Calculations on the Sn–W complex (Sn_{In}–W_{In}) in InGaZnO₄ in P2/m, No. 10 (with cation order, pair on In (6×O, ⟨d⟩ = 2.19 Å) and In (6×O, ⟨d⟩ = 2.19 Å), m = 1 μB (q = +3), 2 μB (q = +2), metastable structure for q = +2) with r²SCAN + one-dimensional multiphonon theory with HSE06 coupling (remark: the pair isn't bound at some charges; from an extrapolated curve; such values missed their lab check badly, and real capture can be far faster) yield a direct multiphonon electron capture cross-section at 300 K, charge state +3 of 4.9e-15 cm². With r²SCAN on r²SCAN+rVV10 geometries, we obtain for an F atom (bonded to Ta of the surface) of reacted CF (split into C (on N and Ta) and F (on Ta)) on clean, distorted cubic TaN(100) surface (0.65 nm⁻² coverage) (remark: the thin slab distorts; the surface is metastable, as it has a lower form; other products may be lower) a net Bader charge of the fluorine atom in the ground state of -0.70 e, a final-state Bader charge of F, including the core-hole charge of 0.00 e and a Bader electrons gained by the adsorbate upon core-hole creation (overestimates the charge transfer) of 0.32. Calculations on substitutional Pd on the Zn site (Pd_{Zn}) in wurtzite ZnO (global-minimum configuration found for each charge state) with HSE06 hybrid DFT (remark: not checked against measurements) yield a (0/-1) charge transition level above the VBM at -1.5% hydrostatic volume change of 2.458 eV, a (0/-1) charge transition level above the VBM at +1.5% hydrostatic volume change of 2.441 eV, a thermodynamic transition level ε(0/-1) relative to the valence band maximum under -2% biaxial strain in the (001) plane of 2.447 eV, a thermodynamic transition level ε(0/-1) relative to the valence band maximum under +2% biaxial strain in the (001) plane of 2.441 eV, a (0/-1) charge transition level above the VBM at -1% strain under uniaxial stress along [100], most favorable defect orientation of 2.440 eV and a (0/-1) charge transition level above the VBM at +1% strain under uniaxial stress along [100], most favorable defect orientation of 2.442 eV. With r2SCAN meta-GGA, we obtain for a Ga atom (bonded to 5 O; 3.91 Å from the defect) at an O vacancy (charge +2; the missing O was bonded to 3 Ga; nearest metals Ga at 1.9 Å, Ga at 2.6 Å, Ga at 2.8 Å, Ga at 3.0 Å and Ga at 3.0 Å) in non-crystalline Ga-Zn oxide of metal composition Ga:Zn = 5:1 (remark: not checked against measurements; a learned potential made the glass; includes a lasting rearrangement of the glass; without the cell's charged background, about 0.2 eV higher per unit of positive charge; with the core hole its sign may differ) an initial-state Ga 1s core-level shift (CLS) from the mean Ga binding energy in the defect-free film of -0.23 eV and an initial-state ΔBE(Ga 1s) vs. the same atom without the defect of -0.06 eV. Calculations on a free-standing (101) film of 6 cation layers cut from anatase (I41/amd) TiO2 (2×1 cell, bare, doped with 2 Y for Ti and 1 O vacancy per 39 Å² cell, dopants in the outermost cation layer) with r²SCAN on r²SCAN+rVV10 geometries (remark: the same calculation in r2SCAN+rVV10 missed its lab check) yield an E_seg(Y) relative to the slab's central layers (negative means segregation is preferred) of -0.350 eV per Y. Calculations on a Ge dangling bond (backed by two Si and one Ge) with P in place of the Ge near the interface of SiO2 on relaxed Si0.5Ge0.5(001) (0.5 Å into the Si0.5Ge0.5 from interface 2) with r2SCAN meta-GGA (remark: one site in one model; shallow levels aren't counted) yield a q (E_VBM ≤ E_F ≤ E_CBM, Si₀.₅Ge₀.₅) of 0.00 e. Calculations on an ordered monolayer of the amine C4H11N (R-NH2 → RNH2*, R = butyl) on bare Al(111) surface (grafting density 4.84 molecules/nm², 1 per simulation cell) with r²SCAN+rVV10 on rev-vdW-DF2 geometries (remark: this kind of calculation missed its lab check; such changes were mostly too negative; a thicker slab binds a little more weakly) yield a work function shift ΔΦ on coating of -2.89 eV. With LAK on r²SCAN geometries, we obtain for Mg-substituted GaP (F-43m, Ga-site dopant fraction 6.25%, dopant concentration 1.5×10²¹ cm⁻³) (periodic charge-neutral doping, pristine r2SCAN lattice constants, SOC not included) (remark: the same calculation in HSE06 missed its lab check) a calculated carrier-induced bandgap shift at matched hole density (undoped host, uniform neutralising background) of 0.042 eV, an optical mass of the pristine host at the same hole density with compensating jellium of 0.514 m_0 and an unscreened plasma frequency ħω_p (undoped host, same hole density, compensating jellium) of 2.03 eV.